Crystal; Theory; Theoretical smallest direct gap [eV]; observed
hexagonal gallium(III) nitride; DFT (LDA); 2.13; band gap 3.39 eV (300 K)